First-principles data

compound; symmetry; case; functional; result
MoSeTe; -; 2D sheet, +1.2% in-plane biaxial strain; LDA; "strain energy per atom 3.793 meV atom⁻¹; average in-plane stress σ2D (+ tensile, − compressive) 1.484 N/m"
OSYb2; P4/mmm, No. 123; biaxial ε∥ = +2%, (001) plane; r2SCAN; "strain energy per atom 9.448 meV atom⁻¹; mean in-plane stress (negative in compression) 4.049 GPa"
BGaP2; P-4m2, No. 115; biaxial ε∥ = -1%, (001) plane; PBEsol; "strain energy per atom 2.208 meV atom⁻¹; mean in-plane stress (negative in compression) -2.318 GPa"
La2NCl3; Ibam; +0.5% biaxial strain in the (001) plane; PBE; "strain energy per atom 0.333 meV atom⁻¹; mean in-plane stress (negative in compression) 0.422 GPa"
TaNbN2; Ama2; +1.6% biaxial strain in the (100) plane, other dimensions held; PBE; "strain energy per atom 13.12 meV atom⁻¹; mean in-plane stress (negative in compression) 11.87 GPa"
hafnium zirconium niobium oxide Hf2ZrNbO8; Pmm2, No. 25; +2% [100] uniaxial strain, lateral dimensions fixed; PBEsol; "strain energy per atom 4.927 meV atom⁻¹; uniaxial stress (tension positive) 7.685 GPa"
2H-Se2W; -; +2.4% (0001) biaxial strain, out-of-plane dimension fixed; r2SCAN+rVV10; "strain energy per atom 17.28 meV atom⁻¹; mean in-plane stress (negative in compression) 5.367 GPa"
Br2Cu3O4Sr2; I4/mmm, No. 139; uniaxial strain ε = -0.5% along [001]; SevenNet-l3i5 (machine-learned potential); "strain energy per atom 0.049 meV atom⁻¹; uniaxial stress (tension positive) -0.166 GPa"
intermetallic PtFeCo3Ni3; P4mm, No. 99; biaxial ε∥ = -1.5%, (001) plane; PET-OMat-S (machine-learned potential); "strain energy per atom 4.305 meV atom⁻¹; mean in-plane stress (negative in compression) -4.106 GPa"
SnPbSe2; R-3m; -1.2% biaxial strain in the (10-10) plane; PBEsol; "strain energy per atom 2.207 meV atom⁻¹; mean in-plane stress (negative in compression) -1.077 GPa"
calcite-type BInO3; R-3c, No. 167; biaxial ε∥ = -1.5%, (0001) plane; PBE; "strain energy per atom 4.597 meV atom⁻¹; mean in-plane stress (negative in compression) -4.493 GPa"
copper aluminum gallium oxide Cu2AlGaO4; Imm2, No. 44; biaxial ε∥ = +1%, (001) plane; PET-OMat-S (machine-learned potential); "strain energy per atom 2.674 meV atom⁻¹; mean in-plane stress (negative in compression) 3.834 GPa"
Mo2SSe3; P3m1, No. 156; +3.6% [0001] uniaxial strain, lateral dimensions fixed; PET-OMAD-S+D3(BJ) (machine-learned potential); "strain energy per atom 5.622 meV atom⁻¹; uniaxial stress (tension positive) 2.464 GPa"
titanium vanadium oxide TiVO4; Cmmm, No. 65; biaxial ε∥ = -0.75%, (100) plane; PET-OMat-S (machine-learned potential); "strain energy per atom 2.013 meV atom⁻¹; mean in-plane stress (negative in compression) -4.184 GPa"
AlBN2; R3m, No. 160; biaxial ε∥ = +2%, (0001) plane; PBEsol; "strain energy per atom 11.04 meV atom⁻¹; mean in-plane stress (negative in compression) 10.62 GPa"
CuAu-ordered GaInSb2; -; +2% [110] uniaxial strain, lateral dimensions fixed; PBEsol; "strain energy per atom 2.431 meV atom⁻¹; uniaxial stress (tension positive) 1.318 GPa"
intermetallic TiTaNbRu3; Amm2, No. 38; -3.6% (010) biaxial strain, out-of-plane dimension fixed; PET-OMAD-S (machine-learned potential); "strain energy per atom 69.97 meV atom⁻¹; mean in-plane stress (negative in compression) -22.82 GPa"
η2-AlCu; -; uniaxial strain ε = -0.8% along [100]; EAM (force field); "strain energy per atom 0.579 meV atom⁻¹; uniaxial stress (tension positive) -1.696 GPa"
barium lead zirconium oxide BaPbZr2O6; P4/mmm, No. 123; biaxial ε∥ = -0.5%, (001) plane; PET-OMAD-S (machine-learned potential); "strain energy per atom 0.790 meV atom⁻¹; mean in-plane stress (negative in compression) -1.778 GPa"
AsGa2Sb; P-4m2, No. 115; biaxial ε∥ = -3%, (100) plane; LDA; "strain energy per atom 20.12 meV atom⁻¹; mean in-plane stress (negative in compression) -4.255 GPa"
intermetallic LaPt5; P6/mmm, No. 191; uniaxial strain ε = -0.8% along [1-100]; r2SCAN; "strain energy per atom 0.709 meV atom⁻¹; uniaxial stress (tension positive) -1.593 GPa"
magnesium zinc oxide Mg2ZnO3; P-3m1, No. 164; biaxial ε∥ = +1%, (0001) plane; PET-OMat-S (machine-learned potential); "strain energy per atom 2.092 meV atom⁻¹; mean in-plane stress (negative in compression) 3.356 GPa"
SnGe2SiO8; Imm2; +1.5% biaxial strain in the (100) plane; PBEsol; "strain energy per atom 7.452 meV atom⁻¹; mean in-plane stress (negative in compression) 8.218 GPa"
intermetallic MgAgCu; Imma, No. 74; uniaxial strain ε = +2% along [010]; PET-OMAD-S (machine-learned potential); "strain energy per atom 1.843 meV atom⁻¹; uniaxial stress (tension positive) 1.769 GPa"